We ran RPBE on C [No. 227] (under [100] uniaxial compressive stress) and found that its compressive true stress σ_true at 12% compressive strain is 125.3 GPa, its compressive true stress σ_true at 14% compressive strain is 145.5 GPa, its compressive true stress σ_true at 16% compressive strain is 163.4 GPa, its compressive true stress σ_true at 18% compressive strain is 177.6 GPa, its compressive true stress σ_true at 20% compressive strain is 189.1 GPa and its compressive true stress σ_true at 22% compressive strain is 198.3 GPa.

When LiTaO3 [No. 161] (LiNbO3-type, uniaxial compression along [0001], other stress components relaxed) is calculated with RPBE, the compressive true stress σ_true at 0.8% compressive strain is 1.63 GPa, the compressive true stress σ_true at 2% compressive strain is 4.11 GPa, the compressive true stress σ_true at 4% compressive strain is 8.29 GPa, the compressive true stress σ_true at 6% compressive strain is 12.4 GPa, the compressive true stress σ_true at 8% compressive strain is 16.8 GPa and the compressive true stress σ_true at 10% compressive strain is 20.9 GPa.